formula & symmetry & case & functional & ionization energy [eV] \\
\hline
BaMgNa$_2$O$_8$P$_2$ & P$\bar{3}$, No. 147 & (10$\bar{1}$0)-oriented surface, terminated by O over NaPO, from the bulk band edges & hybrid DFT (HSE06) & 8.08 \\
H$_5$NaO$_8$P$_2$ & P2$_1$/c, No. 14 & (100)-oriented surface, terminated by Na over O, from the bulk band edges & DFT (r2SCAN) & 7.73 \\
MoN$_2$O$_8$ & P2$_1$/c, No. 14 & (100)-oriented surface, terminated by O over ON, from the bulk band edges & r2SCAN+rVV10 & 8.74 \\
orthorhombic InLaO$_3$ & Pnma, No. 62 & (001)-oriented surface, terminated by O over 2 O and La, from the bulk band edges & hybrid DFT (HSE06) & 6.11 \\
F$_6$IrZn & R$\bar{3}$, No. 148 & (0001)-oriented surface, terminated by Zn over 3 F, from the bulk band edges & hybrid DFT (HSE06) & 9.83 \\
Ca$_3$Fe$_4$O$_{24}$V$_6$ & P$\bar{1}$, No. 2 & (010)-oriented surface, terminated by O over FeO$_2$, from the bulk band edges & r2SCAN+U & 7.29 \\
SrGa2As2 & P2/m & (210) surface, ending in Ga over 2 Ga, from the bulk band edges & hybrid DFT (HSE06) & 3.54 \\
BiRhZr & F$\bar{4}$3m, No. 216 & (100)-oriented surface, terminated by half a plane of Rh over ZrBi, from the bulk band edges & DFT (r2SCAN) & 4.17 \\
BaSr2V2O8 & R-3m & (10-11) surface, ending in half a plane of Ba over Sr, from the bulk band edges & DFT (r2SCAN) & 4.96 \\
O$_6$SrW$_2$ & C2/m, No. 12 & (021)-oriented surface, terminated by O over O and W, from the bulk band edges & hybrid DFT (HSE06) & 4.80 \\
CHKN$_2$ & P2$_1$2$_1$2$_1$, No. 19 & (010)-oriented surface, terminated by H over H and CN$_2$, from the bulk band edges & r2SCAN+rVV10 & 4.91 \\
Al$_4$O$_7$Sr & C2/c, No. 15 & (001)-oriented surface, terminated by O over O and O, from the bulk band edges & DFT (r2SCAN) & 6.36 \\
CrNbO4 & C2/m & (010) surface, ending in CrNbO4 over CrNbO4, from the bulk band edges & r2SCAN+U & 5.96 \\
C7H8BNO2 & P212121 & (011) surface, ending in H (out of CH2) over 2 H (out of CH3O), CH, CH, CHO (out of CH3O), 2 H, HO, C, C, CH (out of CH2) and CHB, from the bulk band edges & hybrid DFT (HSE06) & 6.55 \\
marcasite FeTe$_2$ & - & (101)-oriented surface, terminated by Te over Fe, from the bulk band edges & hybrid DFT (HSE06) & 4.75 \\
Al$_2$O$_9$Se$_3$ & P6$_3$/m, No. 176 & (10$\bar{1}$0)-oriented surface, terminated by O over Se and 2 O, from the bulk band edges & hybrid DFT (HSE06) & 8.96 \\
Ag$_2$CdGeS$_4$ & Pna2$_1$, No. 33 & (210)-oriented surface, terminated by Ag over AgS, from the bulk band edges & hybrid DFT (HSE06) & 6.32 \\
CaLiSb & Pnma, No. 62 & (001)-oriented surface, terminated by Ca over Sb, from the bulk band edges & DFT (r2SCAN) & 2.57 \\
Ca$_4$O$_9$Ru$_2$ & P2$_1$/c, No. 14 & (10$\bar{1}$)-oriented surface, terminated by CaO$_{0.5}$ (out of Ca$_3$O) over half a plane of O, 3 O, CaRu$_2$, 3 O, O and Ca$_3$O, from the bulk band edges & hybrid DFT (HSE06) & 5.29 \\
Ba$_3$Ga$_2$O$_8$Zr & P$\bar{3}$m1, No. 164 & (11$\bar{2}$2)-oriented surface, terminated by Ga over BaO, from the bulk band edges & DFT (r2SCAN) & 4.81 \\
defect chalcopyrite Al$_2$HgTe$_4$ & - & (001)-oriented surface, terminated by half a plane of Al over 2 Te, from the bulk band edges & r2SCAN+rVV10 & 6.16 \\
ordered Rb$_{0.5}$Na$_{0.5}$Li$_3$SiO$_4$ & C2/m, No. 12 & (100)-oriented surface, terminated by Rb over 2 O, from the bulk band edges & DFT (r2SCAN) & 3.99 \\
BaNi$_2$O$_8$V$_2$ & R$\bar{3}$, No. 148 & (01$\bar{1}$5)-oriented surface, terminated by O over 2 O, from the bulk band edges & hybrid DFT (HSE06) & 8.00 \\
ordered Mg$_{0.5}$Cd$_{0.5}$SiAs$_2$ & I$\bar{4}$, No. 82 & (101)-oriented surface, terminated by half a plane of As over Mg, from the bulk band edges & hybrid DFT (HSE06) & 5.02 \\